HSE06 ΔSCF run on HfO2-on-silicon system with (001) substrate orientation, O atom (bonded to 3 Hf at 2.08 to 2.12 Å; 3.1 Å from the defect's centre; 2.4 Å into the amorphous HfO2 from the interface) at a Si dangling bond (backed by three Si) with added F (charge 0; 0.1 Å into the amorphous HfO2 from the interface) in a stack (remark: atoms' shifts narrowly missed their lab check; one small model of the interface) finished: change in the same atom's O 1s binding energy on introducing the defect = -0.04 eV
r²SCAN ΔSCF on HSE06 geometries run on Si4O5N2 on Si(001), O atom (bonded to 3 Si at 1.73 to 1.80 Å; 0.2 Å from the defect's centre; 2.0 Å into the amorphous Si4O5N2 from the interface) at an N vacancy (charge +1; 1.9 Å into the amorphous Si4O5N2 from the interface) in a stack (remark: atoms' shifts narrowly missed their lab check; one small model of the interface; atoms move off their sites) finished: change in the same atom's O 1s binding energy on introducing the defect = 1.95 eV
LAK ΔSCF on r²SCAN geometries run on Mo(110)/a-Al2O3/Mo(110) stack with 6.2 extra O atoms per nm², O atom (bonded to 3 Al at 1.76 to 1.94 Å; 2.7 Å from the defect's centre; 3.6 Å into the amorphous Al2O3 from the electrode's outer plane) at interstitial Cl (2.2 Å into the amorphous Al2O3 from the electrode's outer plane) in a stack (remark: atoms' shifts narrowly missed their lab check; one small model of the interface; the stack has a lower, rebuilt form; includes a wider rearrangement of the stack; the shift's zero is unsure by a few tenths of an eV) finished: shift in the oxygen 1s core-electron binding energy from its mean between 3 and 5.5 Å from the metal in defect-free amorphous Al2O3 = -0.59 eV
HSE06 ΔSCF on r²SCAN+rVV10 geometries run on ZrO2(-111) (monoclinic, hydroxylated, bridging OH at 4.5 nm⁻²), O atom (bonded to N, and to Zr of the surface) of intact adsorbed N2O, coverage 0.75 per nm² (remark: not checked against measurements; less sure, as electrons probably drifted into a level that the hole pulls down) finished: EB(O 1s) − EB(O 1s, O bonded to N in N2O gas) = -1.17 eV